compound & symmetry & system & method & remark & result & measured \\
\hline
diamond cubic Si & - & C in an interstitial position, charge +1, spin 1/2, about C2v symmetry, nucleus: Si with 4 Si at 2.34 to 2.36 Å, 6.77 Å from the atom with the most spin, mean of 4 alike & HSE06 & the isotropic part lacks core polarization & eigenvalue of A(²⁹Si) closest to zero -3.32 MHz; middle principal silicon-29 HFC value by magnitude -3.50 MHz; ²⁹Si principal hyperfine coupling constant of largest magnitude -4.25 MHz & - \\
anatase TiO$_2$ & I4$_1$/amd & H substitutional on O & DD-RSH-CAM + a hydrogenic model with r2SCAN's band mass & this method missed its lab check & (+/0) defect level above the top of the valence band 4.66 eV; (+/0) defect level below the bottom of the conduction band 0.00 eV & TiO2 (phase not stated): defect level below the conduction band 20 meV, or 0.02 eV (for H, shallow donor) \\